When Lu6IrO12 in R-3 is calculated with HSE06, the calculated bandgap is 2.03 eV.
We ran r²SCAN+D3(BJ) on Ta2PdS6 in C2/m and found that its density of states N(E) averaged over approximately E_F ± 0.4 eV is 0.105 states/eV per atom, its VRH shear modulus G is 28.15 GPa, its Young's modulus (Voigt–Reuss–Hill average) is 70.83 GPa and its Poisson's ratio (Voigt–Reuss–Hill average) is 0.258.
We ran HSE06 on neutral antisite cesium on the potassium sublattice (Cs_{K}) in Cs2RbK2CuSb2 in R-3m (32-atom cell, from the pure elements) (remark: doubtful: it includes the strain energy of another functional's geometry) and found that its formation energy is 0.22 eV.
We ran r2SCAN on a substitutional chromium impurity at the vanadium site (Cr_{V}) in Ta2V3Mo in R-3m (1 in 12) (remark: doubtful: the average over energy may be far from the value at the Fermi level itself, and can even change the other way) and found that its density of states N(E) averaged over approximately E_F ± 0.4 eV is 0.541 states/eV per atom.
We ran r2SCAN on a substitutional niobium impurity at the tantalum site (Nb_{Ta}) (next to 13 Ta and 1 Te) in a sheet of Ta5Te2 (1 in 20) and found that its cell parameter a is 3.460 Å, its z_max − z_min of the atomic positions is 9.211 Å, its mean distance between the dopant and its 14 nearest neighbours is 3.080 Å and its relative change in area per atom is 0.078 %.
We ran PBEsol+DMFT on neutral antisite rubidium on the silver sublattice (Rb_{Ag}) in RbAg2FeV2O8 in P-3 (42-atom cell) (remark: not the ground state) and found that its largest long-lived d-shell local moment in the paramagnetic state is 4.640 μB and its largest instantaneous d-electron local moment is 4.678 μB.
When the (110) facet of Sr3Cu2Sn4 in C2/m (8.5 Å film) is calculated with vdW-DF-cx (remark: doubtful: it includes the strain energy of another functional's geometry), the surface energy is 0.94 J m⁻².
We ran BEEF-vdW on CaHf2Ir2 in Fmmm and found that its density of states N(E) averaged over approximately E_F ± 0.4 eV is 0.615 states/eV per atom.
We ran LDA on the (0001) facet of nickel selenide in P63/m (5.6 Å film) (remark: doubtful: it includes the strain energy of another functional's geometry) and found that its surface energy is 0.64 J m⁻².
We ran r2SCAN on a substitutional sodium impurity at the strontium site (Na_{Sr}) (next to 12 Rh and 6 Zn) in Sr2Rh5Zn5 in Pmmm (1 in 4) and found that its density of states N(E) averaged over approximately E_F ± 0.4 eV is 0.589 states/eV per atom.
When Li substituting for Zn (site 3 of 5) in Ca2Zn7In in C222 (1 in 21) is calculated with r2SCAN, the cell parameter a is 6.065 Å, the cell length b is 6.060 Å, the c-axis lattice parameter is 10.68 Å, the mean distance between the dopant and its 4 nearest neighbours is 2.753 Å and the relative variation of the volume per atom is 0.841 %.
We ran r2SCAN on HfZr3N2 in Amm2 and found that its average volume per atom is 15.9 A^3/atom.
We ran LDA on a neutral tin vacancy (Vac_{Sn}) (site 3 of 4) in VSn4S5Se5 in P3m1 (45-atom cell) (remark: doubtful: the cells may differ in a second way, such as a distortion that only some of them made, so their differences needn't come from the stated change) and found that its largest atomic spin magnetic moment is 1.367 μB.
When a substitutional silver impurity at the indium site (Ag_{In}) in Mg6PtIn2 in P31m (1 in 12) is calculated with PET-OMAD-S (machine-learned potential), the substitution energy E_sub is 0.00 eV.
When a substitutional selenium impurity at the phosphorus site (Se_{P}) (site 1 of 6) in In4Al3P6Sb in P1 (1 in 12) is calculated with LDA (remark: doubtful: it includes the strain energy of another functional's geometry), the substitution energy E_sub is 0.42 eV.
We ran vdW-DF-C09 on a substitutional gallium impurity at the zinc site (Ga_{Zn}) (site 1 of 3) in MgZn3S4 in Cm (1 in 12) (remark: doubtful: it includes the strain energy of another functional's geometry) and found that its substitution energy E_sub is 1.41 eV.
We ran r2SCAN on Ni3ZnAl2 in P4/mmm and found that its ΔH_f is -0.54 eV atom⁻¹.
When a substitutional strontium impurity at the rubidium site (Sr_{Rb}) in Rb2RhF6 in P-3m1 (1 in 6) is calculated with r²SCAN+D3(BJ), the total spin moment per cell is 2 μB and the largest atomic spin magnetic moment is 0.428 μB.
When the (100) facet of Y2NBi in P4/nmm (9.0 Å film) is calculated with HSEsol, the valence band maximum below the vacuum level is 3.46 eV.
When the (11-20) surface of RhCu2Al3 in P-3m1 (6.3 Å film) is calculated with SOGGA, the electron work function is 4.76 eV.
We ran r2SCAN on a neutral Pt vacancy (site 4 of 4) in TiPt9Cu2 in P4/mmm (48-atom cell) and found that its mean outward relaxation of the nearest neighbours around the defect is -0.062 Å and its largest displacement of a host atom is 0.071 Å.
We ran r2SCAN on a substitutional germanium impurity at the phosphorus site (Ge_{P}) (site 1 of 8) in In5Al3P8 in Cm (1 in 16) and found that its cell parameter a is 27.77 Å, its cell length b is 4.038 Å, its c-axis lattice parameter is 7.017 Å, its mean distance between the dopant and its 4 nearest neighbours is 2.573 Å and its relative variation of the volume per atom is 0.621 %.
When the (110) facet of In5S7 in C2/m (7.2 Å film) is calculated with MS-B86bl, the calculated bandgap is 0.28 eV.
When a neutral bismuth vacancy (V_{Bi}) (site 1 of 2) in Pd3Bi in Pmma (32-atom cell) is calculated with vdW-DF3-opt2, the density of states N(E) averaged over approximately E_F ± 0.4 eV is 0.649 states/eV per atom.